{"compound": "sodium metatantalate", "space_group": "#38", "method": "r2SCAN", "crystallographic density D_x [g/cc]": 6.784, "⟨d_NN⟩ [angstrom]": 2.075, "lattice constant a [angstrom]": 3.944, "b-axis length [angstrom]": 5.585, "unit-cell edge length c [angstrom]": 5.600, "mean Ta–neighbor distance (6 nearest neighbors) [angstrom]": 1.977, "measured": "NaTaO3 (perovskite type, Pnma): density 7.119 g/cm³ (X-ray cell volume)"}
{"compound": "Nb2S2TeSe", "space_group": "#160", "system": "2 + 2 superlattice", "method": "PBE+D3(BJ)", "crystallographic density D_x [g/cc]": 6.083, "⟨d_NN⟩ [angstrom]": 2.538, "lattice constant a [angstrom]": 3.423, "unit-cell edge length c [angstrom]": 73.70, "mean Se–neighbor distance (3 nearest neighbors) [angstrom]": 2.615, "mean Te–neighbor distance (3 nearest neighbors) [angstrom]": 2.793}